{"formula": "Ba8As4Br3Cl", "sg": "R-3m", "xc": "r²SCAN+rVV10", "me* (∥ ab) [m_0]": 0.48, "electron effective mass along [001] [m_0]": 0.45}
{"formula": "CsBiZn2Br8", "sg": "R-3", "xc": "r²SCAN+rVV10", "me* (∥ ab) [m_0]": 0.55, "electron effective mass along [001] [m_0]": 5.3}
{"formula": "TbO(OH)", "sg": "P21/m", "xc": "DFT (r2SCAN)", "me* along b [m_0]": 0.40, "effective mass of electrons at an angle of 2° to the normal of the (100) plane [m_0]": 0.49, "electron effective mass along a direction 2° from [001] [m_0]": 0.56}
{"formula": "monoclinic C4H10N8O8", "sg": "P21/c", "xc": "r²SCAN+rVV10", "electron effective mass along a direction 19° from [001] [m_0]": 4.8, "me* along b [m_0]": 7.3, "effective mass of electrons at an angle of 19° to the normal of the (100) plane [m_0]": 11}